palladium copper antimonide (PdCu2Sb2) [P-3m1, trigonal] | r2SCAN+rVV10 | formation energy: 0.0 eV/atom
intermetallic La12Ni6Ru [Im-3, cubic] | DFT (r2SCAN) | formation energy: -0.2 eV/atom
yttrium ruthenium gallium antimonide (YRuGaSb3) [P4/nmm, tetragonal] | r2SCAN+rVV10 | formation energy: -0.5 eV/atom
MgHf3Mo [P4/nmm] | DFT (r2SCAN) | formation energy: 0.0 eV/atom
intermetallic YCo4Al8 [I4/mmm, tetragonal] | DFT (r2SCAN) | formation energy: -0.5 eV/atom
Si2CO6 [I41/amd] | DFT (r2SCAN) | formation energy: -2.5 eV/atom
iron chromium telluride (FeCrTe5) [P21/c, monoclinic] | r2SCAN+rVV10 | formation energy: -0.2 eV/atom
SrFeAlTiN2 [P21/m, monoclinic] | DFT (PBEsol) | formation energy: -1.0 eV/atom
gold tin sulfide (Au2Sn3S4) [R-3m, rhombohedral] | r2SCAN+rVV10 | formation energy: -0.1 eV/atom
ordered Mg0.6Cd0.4O [P2/m, monoclinic] | DFT (r2SCAN) | formation energy: -2.2 eV/atom
intermetallic Sr6CoRh3 [P63/mcm, hexagonal] | DFT (r2SCAN) | formation energy: 0.0 eV/atom
magnesium silicide (MgSi3) [P21/m, monoclinic] | DFT (r2SCAN) | formation energy: 0.0 eV/atom
copper nickel tantalum fluoride (Cu8NiTa10F60) [Im-3m, cubic] | r2SCAN+U | formation energy: -3.0 eV/atom
FeGaPo2 [P2/c] | DFT (r2SCAN) | formation energy: -0.1 eV/atom
AuSbO2 [Cmcm] | r2SCAN+rVV10 | formation energy: -0.8 eV/atom
indium boride (In3B4) [R-3m, rhombohedral] | DFT (r2SCAN) | formation energy: 0.2 eV/atom
barium indium fluoride (Ba2InF7) [Pnma, orthorhombic] | DFT (r2SCAN) | formation energy: -3.7 eV/atom
NaLiTe [P4/nmm] | DFT (r2SCAN) | formation energy: -1.2 eV/atom
barium chromium telluride (BaCr2Te4) [P21/m, monoclinic] | DFT (r2SCAN) | formation energy: -0.9 eV/atom
Ge3S5 [C2/c] | r2SCAN+rVV10 | formation energy: -0.4 eV/atom
BaThZr2ON4 [P4/mmm] | DFT (r2SCAN) | formation energy: -2.1 eV/atom
gallium monoxide [Pnnm, orthorhombic] | DFT (r2SCAN) | formation energy: -1.7 eV/atom
intermetallic WNi3Cu2 [Cm, monoclinic] | DFT (r2SCAN) | formation energy: 0.0 eV/atom
strontium gallium silicide (Sr2Ga3Si4) [C2/m, monoclinic] | DFT (r2SCAN) | formation energy: -0.3 eV/atom
vanadium molybdenum fluoride (VMoF8) [C2/m, monoclinic] | r2SCAN+U+rVV10 | formation energy: -2.8 eV/atom
niobium aluminum carbide (NbAl2C3) [R-3m, rhombohedral] | r2SCAN+rVV10 | formation energy: -0.3 eV/atom
intermetallic Rh2Al2Bi [P-3m1, trigonal] | r2SCAN+rVV10 | formation energy: -0.9 eV/atom
magnesium cobalt selenide (Mg2CoSe3) [Cm, monoclinic] | r2SCAN+rVV10 | formation energy: -1.0 eV/atom
V3Fe3Sn4 [C2/m] | DFT (r2SCAN) | formation energy: 0.0 eV/atom
barium copper selenide (Ba2CuSe3) [Immm, orthorhombic] | DFT (r2SCAN) | formation energy: -1.6 eV/atom
BaBiCuF7 [P21/c] | DFT (r2SCAN) | formation energy: -2.8 eV/atom
PdTe4 [Pmna] | r2SCAN+rVV10 | formation energy: -0.1 eV/atom